Calculated properties

La/Ta co-substituted HfO2 (monoclinic, P21/c) with cation fractions of 6.25% and 6.25%, respectively, clamped to the polar phase's (001) plane at 0% biaxial strain, in its own lowest orientation, one quasi-random Hf28La2Ta2O64 cell by r2SCAN+rVV10 → average bond length of Hf 2.127 angstrom